Computed values

- MnCuTe4 [P2/m, No. 10]: r2SCAN+rVV10 ⟨V_Bader⟩(Cu) 14.3 Å3, ⟨V_Bader⟩(Mn) 12.8 Å3, ⟨V_Bader⟩(Te) 32.4 Å3
- PtRb2BrCl3 [Amm2, No. 38]: r2SCAN+rVV10 E_above_hull 35 meV per atom, cohesive energy (E_coh) 3.42 eV/atom, ρ 4.07 g/cc, formation energy with SOC -1.529 eV/atom
- Bi2Tl4S5 [Pnma, No. 62]: r2SCAN+rVV10 E_above_hull 0.0 meV per atom, cohesive energy (E_coh) 3.21 eV/atom, ρ 7.75 g/cc, formation energy with SOC -0.386 eV/atom
- Sn2Al3PdMg3 [P-62m, No. 189]: r2SCAN meta-GGA electronic DOS at the Fermi energy 0.18 per eV per atom
- Cr9Fe3SrO19 [P63/mmc, No. 194]: r2SCAN+U EFG tensor eigenvalue Vzz for Sr -4.68 ×10²¹ V/m², asymmetry parameter of the electric field gradient at Sr 0.00, abs(CQ) for Sr 34.5 MHz, frequency of the uppermost Sr NQR line 5.75 MHz
- Cu2Ni3Si2 [R-3m, No. 166]: r2SCAN meta-GGA NN Ni–Si separation 2.23 angstrom, NN Ni–Cu separation 2.48 angstrom
- Sr4SnBi [P4/mmm]: r2SCAN meta-GGA ε2 at 3 eV excluding the intraband (Drude) term 14, ε2 at 5 eV excluding the intraband (Drude) term 5.2
- Pt5Pd2Sc5 [C2/m, No. 12]: r2SCAN meta-GGA Fermi-level DOS projected onto Sc 3d orbitals (per eV per Sc atom) 0.52, Fermi-level DOS projected onto Pd 4d orbitals (per eV per Pd atom) 0.22, Fermi-level DOS projected onto Pt 5d orbitals (per eV per Pt atom) 0.20